r2SCAN on HSE06 geometries gives an Ir atom occupying a Zn lattice site (IrZn) in wurtzite ZnO (charge +1, spin 1, about Cs symmetry, nucleus: Zn with 4 O at 1.96 to 1.97 Å, 3.43 Å from the atom with the most spin, mean of 2 alike) (remark: the isotropic part lacks core polarization) a ⁶⁷Zn isotropic hyperfine interaction A$_{iso}$ of 3.81 MHz and a ⁶⁷Zn dipolar hyperfine coupling T (A∥ = a$_{iso}$ + 2T) of 0.49 MHz.